Simulation summary

* zinc-blende BP [F-43m], hafnium at the boron position: HSE (remark: this charge state isn't settled) Hf–P nearest-neighbour bond length for charge +1 2.28 Å, magnitude of the Hf displacement from its lattice site for defect charge +1 0.90 Å